Calculated properties

formula & space group & system & method & magnetic moment per atom [μ_B/atom] \\
\hline
LaSm3N4 & Pm-3m & -2.4% uniaxial strain along [110] & HSE06 & 1.9 \\
UIrGe2 & Immm & - & MS1 & 0.5 \\